ScAlCO (R-3m) was studied in r2SCAN meta-GGA, where its density ρ equals 3.58 g/cc, its ΔE vs. competing phases equals 15 meV atom⁻¹ and its cohesive energy of the solid equals 6.43 eV per atom.

Within r2SCAN+rVV10, FeOCl-type titanium nitride bromide is found to have a density ρ of 4.30 g/cc, a ΔE vs. competing phases of -46 meV atom⁻¹ and a cohesive energy of the solid of 5.36 eV per atom.

CdAg₂SiTe₂Se₂ (C2) was studied in r2SCAN+rVV10, where its density ρ equals 5.72 g/cc, its ΔE vs. competing phases equals 61 meV atom⁻¹ and its cohesive energy of the solid equals 3.14 eV per atom.

V₃Ca₇N₉ (P-1) was studied in r2SCAN meta-GGA, where its density ρ equals 3.39 g/cc and its cohesive energy of the solid equals 5.12 eV per atom.

Within r2SCAN+rVV10, K₂Cs (Fd-3m) is found to have a density ρ of 1.30 g/cc, a ΔE vs. competing phases of 5 meV atom⁻¹, a cohesive energy of the solid of 0.88 eV per atom and a DOS at EF of 0.79 per eV per atom.

Within r2SCAN meta-GGA, Ta₃BiO₉ (Pnma) is found to have a density ρ of 9.42 g/cc, a ΔE vs. competing phases of 17 meV atom⁻¹ and a cohesive energy of the solid of 6.75 eV per atom.

Within r2SCAN meta-GGA, AuSCN (R3m) is found to have a density ρ of 5.00 g/cc, a ΔE vs. competing phases of 543 meV atom⁻¹ and a cohesive energy of the solid of 4.22 eV per atom.

NiCaGe (P2₁/c) was studied in revTPSS, where its density ρ equals 5.04 g/cc and its DOS at EF equals 0.32 per eV per atom.

Within r2SCAN meta-GGA, MgTa2O6 (Pbcn) is found to have a density ρ of 7.86 g/cc, a ΔE vs. competing phases of -46 meV atom⁻¹ and a cohesive energy of the solid of 6.96 eV per atom.

AlSc₃₂N₃₂ (P-43m) (spin-paired calculation) was studied in r2SCAN meta-GGA, where its density ρ equals 4.28 g/cc, its cohesive energy of the solid equals 6.47 eV per atom and its DOS at EF equals 0.105 per eV per atom.

IrZrSi (Pnma) was studied in r2SCAN+rVV10, where its density ρ equals 10.83 g/cc, its ΔE vs. competing phases equals -119 meV atom⁻¹, its cohesive energy of the solid equals 7.33 eV per atom and its DOS at EF equals 0.56 per eV per atom.

Within r2SCAN+rVV10, TiMn₂Se₆ (P-3m1) is found to have a density ρ of 5.45 g/cc, a ΔE vs. competing phases of 3 meV atom⁻¹, a cohesive energy of the solid of 4.01 eV per atom and a DOS at EF of 0.28 per eV per atom.